## cubic AlAs (space group F-43m), (110) APB, one fault every 30 Å, translated parallel to the plane from the ideal position, compressed 3% perpendicular to it at constant stress, mechanical work included
DFT-r2SCAN results
remark: not checked against measurements
computed bandgap narrowing: 0.526 eV
valence-band offset relative to the perfect crystal (positive when the edge is higher): 0.446 eV
conduction band minimum relative to that of the pristine bulk: -0.080 eV

## cubic InAs (space group F-43m), (110) APB, one fault every 30 Å, translated parallel to the plane from the ideal position, compressed 3% perpendicular to it at constant stress, mechanical work included
HSE06 on r2SCAN geometries results
remark: not checked against measurements; the cell has little or no gap; a shift away from the gap comes only from the repetition
computed bandgap narrowing: 0.229 eV
valence-band offset relative to the perfect crystal (positive when the edge is higher): 0.251 eV
conduction band minimum relative to that of the pristine bulk: 0.022 eV

## hexagonal AlN (space group P6<sub>3</sub>mc), (0001) I1 intrinsic stacking fault, repeat distance 47 Å
DFT-r2SCAN results
remark: not checked against measurements
computed bandgap narrowing: 0.051 eV
valence-band offset relative to the perfect crystal (positive when the edge is higher): 0.012 eV
conduction band minimum relative to that of the pristine bulk: -0.039 eV

## hexagonal GaN (space group P6<sub>3</sub>mc), prismatic stacking fault (PSF) on the (11-20) plane, 1/2[1-101] shift, periodic faults 30 Å apart
DFT-r2SCAN results
remark: not checked against measurements
computed bandgap narrowing: 0.097 eV
valence-band offset relative to the perfect crystal (positive when the edge is higher): 0.078 eV
conduction band minimum relative to that of the pristine bulk: -0.019 eV

## hexagonal GaP (space group P6<sub>3</sub>mc), IDB* inversion domain boundary on (10-10), repeat distance 30 Å
DFT-r2SCAN results
remark: not checked against measurements; a shift away from the gap comes only from the repetition
computed bandgap narrowing: -0.002 eV
valence-band offset relative to the perfect crystal (positive when the edge is higher): -0.013 eV
conduction band minimum relative to that of the pristine bulk: -0.010 eV

## hexagonal BeO (space group P6<sub>3</sub>mc), IDB* inversion domain boundary on (10-10), ε<sub>zz</sub> = −3% (z ∥ plane normal), enthalpy at the corresponding fixed σ<sub>zz</sub>, repeat distance 30 Å
HSE06 on r2SCAN geometries results
remark: not checked against measurements; a shift away from the gap comes only from the repetition
computed bandgap narrowing: -0.001 eV
valence-band offset relative to the perfect crystal (positive when the edge is higher): -0.006 eV
conduction band minimum relative to that of the pristine bulk: -0.005 eV

## hexagonal CdS (space group P6<sub>3</sub>mc), IDB* inversion domain boundary on (11-20), repeat distance 30 Å
DFT-r2SCAN results
remark: not checked against measurements; a shift away from the gap comes only from the repetition
computed bandgap narrowing: -0.011 eV
valence-band offset relative to the perfect crystal (positive when the edge is higher): 0.009 eV
conduction band minimum relative to that of the pristine bulk: 0.020 eV

## cubic ZnS (space group F-43m), (110) APB, laterally shifted from the ideal geometry, 3% out-of-plane tension, constant-stress work term included, 32 Å between periodic faults
HSE06 on r2SCAN geometries results
remark: not checked against measurements
computed bandgap narrowing: 1.769 eV
valence-band offset relative to the perfect crystal (positive when the edge is higher): 1.372 eV
conduction band minimum relative to that of the pristine bulk: -0.397 eV
computed band gap of the perfect crystal: 3.162 eV